Simulation summary

1. oxygen vacancy with 2 incorporated hydrogen atoms near the interface of monoclinic HfO2(001) on amorphous SiO2, at a depth of 2.0 Å in amorphous SiO2 from interface 1: HSE06 (remark: one site in one model; this method missed its lab check) Et − EV (+2/0, m-HfO2) 4.08 eV